DFT results

* PbZrxHf1−xO3 (x = 0.5) (Pbam), random mixed crystal: DFT-r2SCAN V/N 14.2 A^3/atom
* Ru2Pt3 (R-3m), (10-11)-oriented surface, outermost layer half a layer of Pt, subsurface Ru, Pt and Pt: DFT-r2SCAN surface energy per unit area 2.48 J m-2
* ZnSnP14 (Pnma), substitutional N on the P site (NP), site 8d at 0.14 0.05 0.12, in the growth that favours it most: r2SCAN with HSE06 band edges charge-state 0 formation energy (EF at the VB maximum) 1.19 eV, charge-state -2 formation energy (EF at the VB maximum) 5.43 eV
* Li2Mg2P3O9N (P213), substitutional S on the O site (SO), site 12b at 0.01 0.89 0.21: DD-RSH-CAM (+1/0) defect level above the top of the valence band 3.29 eV, donor ionization energy (+1/0) 6.86 eV
* Rb2NaHoF6 (I4/m), self-trapped hole polaron: DFT-r2SCAN stabilisation energy of the self-trapped state 1.89 eV, level energy relative to the VBM (E − E_VBM) 4.95 eV, distortion energy E_dist 3.06 eV
* Mg3In2Se6 (R3), (11-20)-oriented surface, outermost layer Se (out of Mg2Se2), subsurface Mg (out of MgSe) and In2Se3, from the bulk band edges: r2SCAN+rVV10 ionization potential (IP) 5.97 eV
* rock salt yttrium arsenide (Fm-3m), dilute Mn dopant: DFT-r2SCAN (remark: it replaces Y) ΔH_sol at saturation 1.29 eV, solute-induced volume change -7.1 Å³ per solute atom, magnetic moment m of the solute 4.4 μ_B
* Zr4Co4Ge7 (I4/mmm), (101) surface, ending in Zr2Ge2 over 2 Co and, on the other side, ending in 2 Co over ZrGe3: DFT-r2SCAN average surface energy 1.75 J m-2, mean tensile surface stress τ (in-plane average) 0.9 N/m
* GeTeSe (P1): r2SCAN+rVV10 Ge–Se nearest-neighbor distance 2.36 Å, Ge–Te nearest-neighbor distance 2.58 Å
* BaPd2Bi2 (P21/m), (001) surface, ending in half a plane of Ba over Bi: r2SCAN+rVV10 workfunction 2.07 eV
* Y2P4O13 (C2221), (010) surface, ending in 2 O over P2O2: DFT-r2SCAN height of occupied surface states above the valence-band maximum (VBM) 1.03 eV, lowest empty surface level below the bottom of the conduction band 0.15 eV, half the trace of the surface stress tensor (tensile positive) 1.2 N/m
* B4 zinc oxide, substitutional P on the O site (PO): DFT-HSE06 acceptor ionization energy (0/−1) 1.74 eV, (0/−1) defect level below the bottom of the conduction band 0.79 eV [experimental value: ZnO (P63mc): defect level above the valence band = 123 meV (for P, acceptor, photoluminescence), defect level above the valence band = 130 meV, or 0.13 eV (for P, acceptor, O site)]
* orthorhombic dysprosium aluminate, (110)-oriented surface, outermost layer O, subsurface half a layer of O and Dy, from the bulk band edges: DFT-r2SCAN (remark: 4f levels left out) E_vac − E_CBM 0.68 eV
* SrCuF6 (R-3m), (10-10)-oriented surface, outermost layer F, subsurface 2 F and SrCu: DFT-r2SCAN workfunction 8.94 eV
* Gd2WO6 (P212121), (001)-oriented surface, outermost layer O, subsurface O, O and W, from the bulk band edges: DFT-HSE06 E_vac − E_CBM 3.76 eV
* cubic Sc2O3 (Ia-3), interstitial Ta: DD-RSH-CAM (+2/+1) defect level above the top of the valence band 5.02 eV, (+2/+1) defect level below the bottom of the conduction band 2.27 eV, (+1/0) defect level above the top of the valence band 5.18 eV, donor ionization energy (+1/0) 2.11 eV, acceptor ionization energy (0/−1) 6.16 eV, (0/−1) defect level below the bottom of the conduction band 1.12 eV
* Na3POS3 (Cmc21), (100) surface, ending in Na over S, from the bulk band edges: DFT-r2SCAN E_vac − E_CBM 2.10 eV
* chalcopyrite In0.5Ga0.5P (I-42d), substitutional C on the P site (CP): r2SCAN with HSE06 band edges acceptor ionization energy (0/−1) 0.04 eV, (0/−1) defect level below the bottom of the conduction band 1.93 eV
* ordered Hf0.5Zr0.5O2 (Pc), Ti–Y complex (TiHf–YZr), an ordered alloy: DFT-HSE06 (remark: the host may rearrange around Ti_Hf–Y_Zr(+1)) (+1/0) defect level above the top of the valence band 0.62 eV, donor ionization energy (+1/0) 4.96 eV
* Ti0.75V0.25Au4 (I4/m), random alloy: DFT-r2SCAN enthalpy of formation -0.25 eV atom⁻¹
* nickel carbonate (NiCO3) (R-3c), (10-14)-oriented surface, outermost layer O, subsurface NiCO: r2SCAN+U height of occupied surface states above the valence-band maximum (VBM) 0.44 eV, lowest empty surface level below the bottom of the conduction band 0.37 eV, half the trace of the surface stress tensor (tensile positive) 1.7 N/m
* CdC10N2H8I2 (Cmmm): DFT-HSE06 calculated bandgap in the monolayer limit 1.93 eV
* InSb2Se4Br (C2/m): r2SCAN+rVV10 interlayer binding energy without relaxation of the isolated layer 32.5 meV Å⁻², layer-to-layer distance in the crystal 5.99 Å, shortest distance between atoms in adjacent layers 3.44 Å
* RhSbSe (P213), self-trapped hole: DFT-r2SCAN (remark: no self-trapped carrier was found) stabilisation energy of the self-trapped state 0.00 eV
* lanthanum zirconate (La2Zr2O7) (Cmc21), (010)-oriented surface, outermost layer LaO, subsurface O, from the bulk band edges: DFT-HSE06 E_vac − E_CBM 1.90 eV
* ordered CdTe0.5Se0.25S0.25 (I-42m), (001)-oriented surface, outermost layer half a layer of Cd, subsurface SeS, from the bulk band edges: DFT-HSE06 E_vac − E_CBM 4.38 eV
* perovskite lanthanum rhodate, Rh-on-La antisite defect (RhLa), in the growth that favours it most: r2SCAN with HSE06 band edges charge-state +1 formation energy (EF at the VB maximum) 2.77 eV, charge-state 0 formation energy (EF at the VB maximum) 1.81 eV, charge-state -1 formation energy (EF at the VB maximum) 3.38 eV, charge-state -2 formation energy (EF at the VB maximum) 5.69 eV
* La2Pd3AlSi4 (P-4m2), (100) surface, ending in LaPd2Si2 over LaPdAlSi2: DFT-r2SCAN workfunction 3.92 eV
* TaMoN (P4/nmm), dilute Cr dopant: DFT-r2SCAN (remark: it replaces Ta; with a chemical potential of -1.63 eV for the replaced atom) solution energy E_sol (elemental solute reference) 0.14 eV
* bismuth diselenide (BiSe2) (C2/m), substitutional N on the Se site (NSe), site 4i at 0.42 0 0.04: r2SCAN+rVV10 with HSE06 band edges (+3/+2) defect level above the top of the valence band 0.14 eV, (+3/+2) defect level below the bottom of the conduction band 0.65 eV, (+2/+1) defect level above the top of the valence band 0.20 eV, (+2/+1) defect level below the bottom of the conduction band 0.60 eV, (+1/0) defect level above the top of the valence band 0.25 eV, donor ionization energy (+1/0) 0.54 eV
* Y2BiGaS6 (P21/m), (100)-oriented surface, outermost layer Bi, subsurface half a layer of S and S: r2SCAN+rVV10 calculated energy gap at the surface 0.73 eV
* kyawthuite (bismuth antimonate), substitutional Si on the Sb site (SiSb): r2SCAN with HSE06 band edges E_ZPL (electron capture, initial charge 0) 3.05 eV, relaxation energy E_rel (electron capture, initial charge 0) 1.12 eV, average phonon energy for electron capture in charge state 0 54 meV, lower limit of the Huang-Rhys parameter for electron capture at q = 0 20.9, classical barrier height Eb for radiationless electron capture at defect charge 0 0.82 eV, PL peak position for radiative electron capture by the 0 charge state 1.93 eV